Task: estimate the HISS result for H_i in a-InGaZnO4 (quench rate 3 K/ps) (remark: a learned potential made the glass; not checked against measurements; only 11 of 32 sites gave a value; in r2SCAN it would probably ionise first at some sites; a larger cell would probably lower r2SCAN's barrier at most sites).
Answer: standard deviation among sites of the lowest single-hop barrier for hydrogen hopping from a metal to a hydroxyl, charge state -1 0.51 eV

Task: estimate the HSE06+rVV10 on r2SCAN+rVV10 geometries result for one Au atom on free-standing graphene with a six-atom hole (one ring) whose 6 rim atoms each carry one H (remark: the same calculation in r2SCAN+rVV10 missed its lab check).
Answer: −ΔE_ads at the most stable site, relative to the free atom 0.63 eV, saddle-point energy for permeation relative to the free atom 1.06 eV, lowest-energy-site energy with respect to an adatom on the pristine monolayer -0.32 eV and ΔE_TS for passing through the sheet (ref. adatom on pristine sheet) 1.37 eV

Task: estimate the PBEsol ΔSCF on r2SCAN+rVV10 geometries result for a surface N atom (bonded to H and Si, and to Zr of the adsorbate; accepting an H bond from N; 0.1 Å above the adsorbate-free surface's top heavy atom) beside the adsorbed product of the step N-H* + Zr(NMe2)4 → N-Zr(NMe2)3* + HNMe2 on (0001) surface of β-Si3N4 with NH2 and NH coverages of 6.0 and 6.0 nm⁻² (coverage = 0.67/nm2) (remark: its lab check passed, but had no case like this; the product may have lower forms).
Answer: N 1s BE (vs. E_vac of the adsorbate-free surface, one-point calibration to experiment) 400.27 eV and binding energy offset of the nitrogen 1s photoemission peak from the substrate's own peak -0.28 eV

Task: estimate the PBEsol on HSE06 geometries result for a vacant Si site paired with an interstitial F atom in 4H-SiC (4H polytype, charge 0, spin 3/2, on the hexagonal site of Si, about Cs symmetry, nucleus: Si with 4 C at 1.84 to 1.89 Å, 1.84 Å from the atom with the most spin, mean of 5 alike) (remark: a state with opposed spins is lower; not HSE06's ground state).
Answer: net unpaired spin inside the atomic Voronoi polyhedron 0.014 electrons

Q: What does HSE06 ΔSCF on r2SCAN geometries give for an In atom (neighbours O at 2.10, 2.11, 2.12, 2.16 and 2.32 Å; nearest metal Zn at 3.07 Å) in amorphous InGaZnO_x (In/Ga/Zn molar ratio 2/1/2) (quenched sample no. 1, free of defects) (remark: not checked against measurements; a learned potential made the glass)?
A: The In 3d core-level binding energy shift relative to the In average in the defect-free film is -0.24 eV.

Task: estimate the r2SCAN+rVV10 result for tetragonal (P42/nmc) Hf0.5Zr0.5O2 with uncompensated O vacancies on 6.25% of the O sites (fully relaxed, single Hf16Zr16O60 SQS).
Answer: mass per unit volume 8.298 g cm⁻³ and ω_eff of the polar phonons 178 1/cm

Q: What does RPBE//rev-vdW-DF2 give for the WO2Cl2 + SiCl3 → WO2Cl + SiCl4 reaction with all species adsorbed on the Si-terminated (112) surface of the tetragonal phase of WSi2 (remark: a lower path, on which other bonds change too, may exist; a much lower path may exist; further bonds break past the saddle)?
A: The activation energy relative to the separately adsorbed reactants is 1.52 eV.

Task: estimate the r²SCAN result for the symmetric tilt boundary on the (10-11) plane of hcp rhenium, rotation axis [1-210] (remark: this method missed its lab check).
Answer: GB energy 0.353 J m-2 and interfacial excess volume per unit area 0.03 angstrom

Q: What does r2SCAN-D4//PBE0-D3(BJ) give for the gas-phase reaction Mn2(CO)10 → 2 Mn(CO)5 (remark: not checked against measurements; the dimer is a loose pair)?
A: The ΔH_298K of dissociation is 158.8 kJ mol⁻¹.

Task: estimate the BEEF-vdW on rev-vdW-DF2 geometries result for an ordered monolayer of the phosphonic acid C2H7O3P (R-PO(OH)2 → RPO3H* + ½ H2, R = ethyl) on Cu(111) (clean surface) (molecules packed at 4.55 per nm², 1 to a cell) (remark: not checked against measurements).
Answer: reaction energy per molecule relative to the uncoated surface and gas-phase molecules (negative = favorable) -1.00 eV and work function of the bare surface 4.98 eV

Q: What does HSE06 give for Si-site C paired with an interstitial H atom in low quartz (SiO2) (most stable configuration of each charge state) (remark: not checked against measurements)?
A: The (+1/-1) charge transition level above the VBM at -1.5% hydrostatic volume change is 4.932 eV, the (+1/-1) charge transition level above the VBM at +1.5% hydrostatic volume change is 4.882 eV, the (+1/-1) charge transition level above the VBM at -2% biaxial strain in the (001) plane is 4.955 eV, the (+1/-1) charge transition level above the VBM at +2% biaxial strain in the (001) plane is 4.836 eV, the CTL (+1/-1) from the valence band edge at -1% strain, [100] uniaxial loading, most favourable orientation is 4.930 eV and the CTL (+1/-1) from the valence band edge at +1% strain, [100] uniaxial loading, most favourable orientation is 4.887 eV.

Q: What does r²SCAN give for an O atom (bonded to 1 In, 1 Ga and 1 Zn at 1.80 to 2.07 Å) in amorphous InGaZnO_x (In/Ga/Zn molar ratio 3/1/2) (quenched sample no. 3, free of defects) (remark: such values missed their lab check; a learned potential made the glass)?
A: The ¹⁷O quadrupolar coupling constant C_Q is 4.94 MHz and the EFG asymmetry parameter η is 0.22.

Q: What does ωB97X-D3(BJ) give for gaseous BS⁻ (singlet, anion of: boron monosulfide)?
A: The d(B–S) is 1.681 angstrom.

Q: What does rev-vdW-DF2 give for the Langmuir–Hinshelwood step H2* + O* → OH* + H* on the (110) surface of Mo precovered with 8.0 O per nm² (A = 1.12 nm²) (remark: not checked against measurements)?
A: The ΔE_rxn (species adsorbed separately) is -0.21 eV.

Task: estimate the PBEsol result for interfacial B in the Rh(111)/N-TaN(0001) coincidence interface (N-terminated TaN, WC structure type) (1 solute per 1.00 nm², 16:13 surface unit cell match, twist angle 13.9°, TaN strain 1.5% and 1.5%) (remark: not checked against measurements; an idealized interface, with no sites tried inside the TaN).
Answer: segregation energy from interstitial solution in bulk rhodium to the energetically most favourable site (negative if bound) -0.28 eV

Task: estimate the r2SCAN+rVV10 + spin-orbit coupling result for Bi substituting for Mo in free-standing monolayer 2H-MoS2 (remark: such values missed their lab check).
Answer: charge-state transition level (1-/2-) referenced to the VBM 2.24 eV, charge-state transition level (1-/2-) under the CBM -0.51 eV and ε(-1/-2) − E_vac -3.88 eV

Task: estimate the LAK on r2SCAN geometries result for an O atom (neighbours Ga at 1.90 Å (which has 4 O), Ga at 1.90 Å (3 O), Ga at 2.01 Å (5 O); 2.61 Å from the defect) at an O vacancy (charge +1; the missing O was bonded to 1 Ga and 2 Zn; nearest metals Ga at 1.9 Å, Zn at 2.3 Å, Zn at 2.5 Å, Ga at 3.3 Å and Ga at 3.5 Å) in amorphous gallium-zinc oxide (5:1 Ga:Zn) (remark: not checked against measurements; a learned potential made the glass; this form is never the stable one in HSE06).
Answer: ¹⁷O Fermi contact term -73.6 MHz, principal ¹⁷O HFCC (smallest in magnitude) -61.5 MHz, principal ¹⁷O HFCC (middle in magnitude) -61.8 MHz and largest-magnitude principal component of the oxygen-17 hyperfine interaction -97.6 MHz

Task: estimate the RPBE//rev-vdW-DF2 result for the cyclopentadiene/W(110) adsorption system (remark: the same calculation in rev-vdW-DF2 missed its lab check on binding energies).
Answer: adsorption Gibbs free energy ΔG_ads(T, p) at T = 200 °C and p = 10 Pa, harmonic approximation 0.09 eV, adsorption Gibbs free energy ΔG_ads(T, p) at T = 300 °C and p = 10 Pa, harmonic approximation 0.37 eV and adsorption Gibbs free energy ΔG_ads(T, p) at T = 400 °C and p = 10 Pa, harmonic approximation 0.65 eV

Task: estimate the LAK with a full core hole on r2SCAN geometries result for an O atom (of a hydroxyl; neighbours In at 2.17 Å (which has 6 O), In at 2.24 Å (6 O), In at 2.28 Å (6 O); H at 0.988 Å; 0.99 Å from the defect) at interstitial H (charge +1; as a hydroxyl; nearest metals In at 2.3 Å, Ga at 2.6 Å, In at 2.6 Å, In at 2.7 Å and Ga at 2.9 Å) in amorphous InGaZnO_x (In/Ga/Zn molar ratio 2/2/1) (remark: such values missed their lab check; a learned potential made the glass).
Answer: E_onset(with defect) − E_onset(without defect) for the same atom's O K-edge absorption 2.01 eV and change in oxygen K-edge X-ray absorption centroid energy from that of the same atom without the defect 1.03 eV

Task: estimate the PBEsol (partly with r2SCAN force constants) + T-matrix and Boltzmann transport result for Ga-site Ca in beta-Ga2O3 (C2/m, #12) (octahedral Ga position, defect charge -1, N_defect = 1 x 10^20 cm^-3, carrier scattering of phonons omitted) (remark: the same calculation in r2SCAN missed its lab check on dopants that give free carriers; the defect's scattering is probably a little low).
Answer: mean defect scattering rate of 1.5 THz phonons 1.6 ns⁻¹, mean defect scattering rate of 2 THz phonons 6.5 ns⁻¹, mean defect scattering rate of 3 THz phonons 47 ns⁻¹, mean defect scattering rate of 4 THz phonons 43 ns⁻¹ and mean defect scattering rate of 6 THz phonons 45 ns⁻¹

Task: estimate the r2SCAN+rVV10 result for MeOH adsorbed on bare α-MoO3(010) (not dissociated, surface concentration 0.77E14 cm-2).
Answer: electronic adsorption energy ΔE_ads, exothermic negative -0.42 eV

Task: estimate the scalar-relativistic LDA result for the V + Bi system (two neutral atoms in free space) (lowest state found, referenced to the free atoms) (remark: not checked against measurements; lacks spin-orbit coupling, which matters here).
Answer: interatomic potential at 1 Å 194.0 eV, interatomic potential at 1.1 Å 129.1 eV, interatomic potential at 1.2 Å 86.15 eV, interatomic potential at 1.3 Å 56.60 eV, interatomic potential at 1.4 Å 36.62 eV and interatomic potential at 1.5 Å 23.47 eV

Task: estimate the TASK result for an O vacancy near the interface of amorphous Al2O3 on bixbyite In2O3(001) (2.4 Å into the bixbyite In2O3 from interface 1, at a site bonded to 4 In) (remark: one site in one model; shallow levels aren't counted).
Answer: lowest-energy charge state when the Fermi level lies at the valence band edge of bixbyite In2O3 2 e and most stable charge state for E_F at the bixbyite In2O3 CBM 0.00 e

Q: What does r²SCAN give for a freestanding NW (wire axis ∥ [10-10], D = 0.73 nm) of TaN (P-6m2, #187) (20 atoms per unit cell, composition Ta10N10, T = 300 K, transport along the wire axis) (remark: not checked against measurements; magnetic here, unlike the bulk, perhaps spuriously)?
A: The ballistic conductance at -0.2 eV relative to the Fermi level is 1.39 G₀, the ballistic conductance at -0.1 eV relative to the Fermi level is 0.664 G₀, the ballistic conductance at +0.1 eV relative to the Fermi level is 0.422 G₀ and the ballistic conductance at +0.2 eV relative to the Fermi level is 0.606 G₀.